First-principles data

crystal; symmetry; system; method; remark; result
HfYBa2O6; #225; Mo replacing Hf (MoHf), 1/4 substitution; r²SCAN+rVV10; -; "DOS within ~0.4 eV of E_F 0.539 states/eV per atom; spin polarisation in the vicinity of the Fermi level -30.06 %; net μ_spin per cell 1.966 Bohr magnetons; largest local spin magnetic moment μ_spin 0.150 Bohr magnetons"
Pb7S3Se3Te; P1; neutral Te-on-Se antisite (site 3 of 3), 28-atom cell; DFT-HSE06; -; "calculated maximum gap around the Fermi energy 0.833 eV; calculated electronic gap between occupied and empty levels 0.833 eV"
PdFr2Br6(111) surface; #225; t_film = 18.6 Å; r²SCAN+D3(BJ)+SOC; -; EA 5.1 eV
ordered In0.25Ga0.75Te0.75Se0.25; #156; Hg replacing Ga (HgGa) (site 1 of 3), 1/12 substitution; OFR2; doubtful: the moment doesn't fit the electron count, so bands are partly filled on this k-mesh; "calculated maximum gap around the Fermi energy 0.294 eV; calculated electronic gap between occupied and empty levels 0.000 eV"
GaO(001) surface; #92; t_film = 9.0 Å; HSEsol; -; workfunction 5.3 eV
Pt3Rh2V3; #6; -; BEEF-vdW; -; calculated band gap 0.0 eV
Ga2MgGeN4; #121; S replacing N (SN), with 12.5% sulfur; DFT-r2SCAN; -; "cell parameter a 4.700 Å; lattice parameter c 9.078 Å; volume change per atom 8.714 %"
hexagonal Hg2NBr; -; Cl replacing Br (ClBr) (11-fold site), 1/8 substitution; DFT-PBEsol; doubtful: two programs disagree under PBEsol; "calculated maximum gap around the Fermi energy 1.055 eV; calculated electronic gap between occupied and empty levels 1.055 eV"
Al4Ga4SeSTe10; P1; -; DFT-PBEsol; -; "mass density 4.976 g/cc; mean nearest-neighbour (NN) spacing 2.528 Å; cell parameter a 7.109 Å; unit cell dimension b 8.136 Å; lattice parameter c 11.03 Å; mean nearest-neighbour (NN) distance of sulfur for a coordination number of 3 2.362 Å"
AlLiSi2O6; #21; S replacing O (SO) (3-fold site), 1/18 substitution; PBEsol+D3(BJ); doubtful: it includes the strain energy of another functional's geometry; substitution energy E_sub 3.8 eV
ordered Ga0.25Al0.75Sb; #6; neutral missing Ga atom (VGa), 32 atoms per supercell, pure elements as reference; DFT-PBEsol; -; defect formation energy 2.3 eV
BiSn2Ga(110) surface; #122; t_film = 9.1 Å; DFT-r2SCAN; -; DOS within ~0.2 eV of E_F 0.153 states/eV per atom
AlGa2; #123; In replacing Ga (InGa), 1/36 substitution; SG4; doubtful: it includes the strain energy of another functional's geometry; substitution energy E_sub 0.3 eV
GaMg(11-20) surface; #187; t_film = 4.7 Å; DFT-r2SCAN; -; workfunction 3.9 eV
Sc4CSn2; #139; -; DFT-HSE06; -; calculated electronic gap between occupied and empty levels 0.000 eV
AuRhLa3; #63; -; DFT-r2SCAN; -; "cell parameter a 4.133 Å; unit cell dimension b 13.59 Å; lattice parameter c 10.71 Å; mass density 7.913 g/cc; mean nearest-neighbour (NN) spacing 2.915 Å; shortest interatomic contact 2.864 Å"
Hf3Ge2; #127; La replacing Hf (LaHf) (4-fold site), 1/18 substitution; DFT-r2SCAN; -; "cell parameter a 7.213 Å; lattice parameter c 3.679 Å; mean dopant–neighbour distance over the 4 closest atoms 2.915 Å; volume change per atom 2.125 %"
ordered CdTe0.75Se0.25; #8; -; r²SCANh; -; calculated band gap 1.4 eV
Zn2La4O(001) surface; #139; t_film = 14.6 Å; DFT (LDA); -; DOS within ~0.2 eV of E_F 0.834 states/eV per atom
K2LiBO3; C2; neutral H interstitial, 28-atom cell; optB88-vdW; -; "calculated maximum gap around the Fermi energy 2.808 eV; calculated electronic gap between occupied and empty levels 0.140 eV"
AuIn8; I4/mmm; (100) surface, 9.8 Å film; DFT-HSE06; -; calculated band gap 0.0 eV
AgTl2AsSe4; P1; neutral As-on-Tl antisite (next to 1 Ag, 1 As, 6 Se and 2 Tl), 32-atom cell, from the pure elements; MS1; doubtful: it includes the strain energy of another functional's geometry; defect formation energy 1.3 eV
Rh4NiZn; C2/m; (010) surface, 3.9 Å film; DFT (LDA); -; magnetic moment 0.2 μB per atom
PtNbSi; #62; Ag replacing Pt (AgPt), 1/8 substitution; DFT-HSE06; doubtful: it includes the strain energy of another functional's geometry; substitution energy E_sub 2.5 eV